r2SCAN gives Ni5SiP (space group P4/mmm) a plasma frequency of 3.73 eV, an rms Fermi velocity ⟨v_F²⟩^(1/2) of 3.06 ×10⁵ m/s, an interconnect figure of merit ρλ of 12.4 ×10⁻¹⁶ Ω m², a minimum plasma frequency of 3.65 eV, a largest principal value of ω_p of 3.88 eV and a best-axis ρλ of 12.3 ×10⁻¹⁶ Ω m².